Calculated properties

We ran a learned potential, quasi-harmonic to first order, on a structure that the potential relaxed and DFT didn't on lithium nickelate in C2/m and found that its mean linear thermal expansion at 300 K by a learned potential is 14.2 10⁻⁶/K, its mean linear thermal expansion from 300 to 1000 K by a learned potential is 16.8 10⁻⁶/K, its mean Grüneisen parameter at 300 K by a learned potential is 1.47 and its thermal pressure coefficient at 300 K by a learned potential is 5.48 MPa/K.